crystal & system & functional & remark & isotropic HFCC of ⁶⁷Zn [MHz] & smallest-magnitude principal value of the ⁶⁷Zn hyperfine tensor [MHz] & principal ⁶⁷Zn hyperfine coupling constant of intermediate magnitude [MHz] & largest-magnitude principal component of the zinc-67 hyperfine interaction [MHz] \\
\hline
amorphous indium-zinc oxide (5:1 In:Zn) & Zn atom (neighbours O at 1.94, 1.96 and 1.96 Å; nearest metal In at 2.77 Å; 2.12 Å from the defect) at an O vacancy (charge +1; the missing O was bonded to 2 In and 1 Zn; nearest metals In at 1.6 Å, Zn at 2.1 Å, In at 2.5 Å, In at 2.6 Å and Zn at 2.7 Å) & r2SCAN & not checked against measurements; a learned potential made the glass; it may ionize in a larger cell; the isotropic part lacks core polarization; this form is never the stable one in HSE06 & 76.1 & 68.5 & 71.0 & 88.8 \\